Simulation summary

trigonal lithium silicide (LiSi<sub>2</sub>) in P-3m1, trigonal; rSCAN; D(E) averaged from about 0.2 eV below to about 0.2 eV above E<sub>F</sub>: 0.373 states/eV per atom; average v<sub>F</sub>: 5.674 10⁵ m/s
orthorhombic ruthenium iridium oxide (RuIrO<sub>4</sub>) in Cmmm, orthorhombic; LDA; D(E) averaged from about 0.2 eV below to about 0.2 eV above E<sub>F</sub>: 0.475 states/eV per atom
trigonal Ga-Al compound GaAl in P-3m1, trigonal, (0001) in-plane biaxial strain of +1.2%; LDA; D(E) averaged from about 0.2 eV below to about 0.2 eV above E<sub>F</sub>: 0.397 states/eV per atom
hexagonal gallium bismuth iodide (Ga<sub>2</sub>BiI) in P-6m2, hexagonal; optB88-vdW; D(E) averaged from about 0.2 eV below to about 0.2 eV above E<sub>F</sub>: 0.299 states/eV per atom